Calculated properties

[LDA] rutile TiO2 with 2 Y for Ti and 1 O vacancy in 8 formula units, lowest arrangement found, (110) film clamped to the lattice of RuO2, space group Cm, the ideal rutile cell's axes a ≤ b (remark: not checked against measurements; the rutile cell may be better seen as another phase, as it has trigonal-prismatic sites; the rutile cell is partly reconstructed; for one orientation of the dopants): formula unit volume Vfu = 33.05 Å³, largest absolute difference between a cell angle and 90° = 11.1 deg